copper(II) tantalate (space group Imm2, #44), (1 0 0)-oriented surface, 11.3 Å film | r2SCAN+D3(BJ)-ATM | electron affinity χ 6.00 eV
trigonal lithium hexafluorozirconate, (10-11)-oriented surface, 12.6 Å film | HSE | ionisation energy 11.40 eV
ZnBaSe2 (space group P42/m, #84), (1 0 1)-oriented surface, 12.8 Å film | EV93 | electron affinity χ 2.81 eV
full-Heusler SnNi2Hf (space group Fm-3m, #225), (1 1 0)-oriented surface, 11.0 Å film | TM | D(E) averaged from about 0.2 eV below to about 0.2 eV above E_F 0.727 states/eV per atom
Ca8As5Se (space group I-4, #82), V_Ca^× defect (site 1 of 2), 28-atom cell | r²SCAN | average outward breathing displacement of the defect's nearest neighbours -0.014 Å | maximum change in position of a host atom 1.252 Å
NbW2Cu2Al4 (space group C2/m) | r²SCAN | volume per atom 14.6 Å3/atom
CdZn3As4O14 (space group P1, #1) | r²SCAN (remark: doubtful: the cell and its end members may not have kept one structure) | alloy formation enthalpy from the P-1 parent compounds Zn2As2O7 and Cd2As2O7 3.144 meV per atom
Ir3Cr (space group Pm-3m, #221), (3 1 1)-oriented surface, 4.6 Å film | PBEsol+DMFT | maximum long-time d-shell magnetic moment in the paramagnetic phase 3.331 μB | max. d-shell μ_inst 3.623 μB
Ge2Bi2Se5 (space group Cm, #8) | r2SCAN+rVV10 | CBM effective mass 0.17 mₑ
PbBrI (space group R-3m, #166), Br_i^× defect, 24-atom cell | r2SCAN+rVV10 | total magnetic moment per cell 1 μB | maximum local spin moment 0.252 μB
Zn2KCsAs2 (space group P-3m1, #164), (11-20)-oriented surface, 6.3 Å film | HSE | mean nearest-neighbour (NN) spacing 2.712 Å | separation of the film's two opposite outermost atomic planes 5.356 Å | shortest interatomic contact 2.306 Å
Zn2BeMgO4 (space group I-42m, #121), (1 0 0)-oriented surface, 11.0 Å film | HSE | electron affinity χ 5.00 eV